Within r2SCAN on HSE06 geometries, the vacancy–Si complex (V(Ga)–Si(Ga)) in wurtzite GaN (charge +1, spin 3/2, about C1 symmetry, nucleus: Ga with 4 N at 1.92 to 1.98 Å, 4.75 Å from the atom with the most spin) (remark: a state with opposed spins is lower; the ground state is unsure; the isotropic part lacks core polarization; in a test radical the isotropic part was over 25% off the all-electron value) is found to have a Fermi contact term for ⁶⁹Ga of -35.7 MHz and a ⁶⁹Ga anisotropic hyperfine parameter b (A∥ = a + 2b) of 0.34 MHz.